Simulation summary

tetragonal LaMnO4 [I41/amd, No. 141] was studied in r2SCAN+U, where its mean electron effective mass equals 5.90 m_e. tetragonal Ti2NiRuSb2 [I-42d, No. 122] was studied in DFT-r2SCAN, where its nearest neighbours (Ni–Sb) equals 2.56 Å and its nearest neighbours (Ti–Ru) equals 2.59 Å. Within DFT-r2SCAN, tetragonal CaPd2Ge2 [I4/mmm, No. 139] is found to have a field gradient Vzz (Ca) of -0.62 ×10²¹ V/m², a field gradient's asymmetry (Ca) of 0.00, a quadrupole coupling size (Ca) of 0.609 MHz, a highest NQR line (Ca) of 0.131 MHz, a field gradient Vzz (Ge) of 4.01 ×10²¹ V/m² and a field gradient's asymmetry (Ge) of 0.00. monoclinic MnSi2O5 [C2/c, No. 15] was studied in r2SCAN+U, where its largest spin moment within a sphere equals 4.19 μB. orthorhombic C4H8Br4O2Sn [Pbcn, No. 60] was studied in r2SCAN+rVV10, where its bulk over shear modulus equals 2.13, its longitudinal sound speed equals 2.81 km/s, its transverse sound speed equals 1.51 km/s, its mean sound speed equals 1.69 km/s, its Debye temperature equals 207 K and its minimum lattice thermal conductivity equals 0.55 W/(m K). Within DFT-r2SCAN, tetragonal SrSiN2 [I-42d, No. 122] is found to have an elastic constant (C11) of 316 GPa, an elastic constant (C12) of 71.3 GPa, an elastic constant (C13) of 111 GPa, an elastic constant (C33) of 152 GPa, an elastic constant (C44) of 98.1 GPa and an elastic constant (C66) of 59.1 GPa. Within r2SCAN+rVV10, monoclinic C15H11FO [Cc, No. 9] is found to have an electrons per atom (filled shells, F 2p) of 5.3 and a band centre from the valence band top (filled shells, F 2p) of -6.07 eV. Within DFT-r2SCAN, UAuGe [P63/mmc] is found to have a nearest neighbours (Au–Ge) of 2.59 Å, a nearest neighbours (U–Au) of 3.08 Å and a nearest neighbours (U–Ge) of 3.10 Å.